Ir5 Na2 Si5 Th2 in Amm2 by r2SCAN+rVV10 => shear modulus G 57 GPa, tensile modulus 146 GPa
Bi3 K4 O12 Sb1 in R3 by HSE06 => E_f -1.23 eV/atom